Calculated properties

Hg1 In2 Te2 in P-1, triclinic, neutral interstitial Te (Te_i), supercell size: 30 atoms; DFT-LDA (remark: doubtful: a label or description may not fit the structure that was computed); density of states within about 0.4 eV of the Fermi level 0.345 states/eV per atom
Al4 Ir5 Mo1 in P4/mmm, tetragonal, neutral Mo vacancy defect (Vac_Mo), 40-atom cell, μ_i = μ_i(pure element); HSE (remark: doubtful: it includes the strain energy of another functional's geometry); defect formation energy 3.5 eV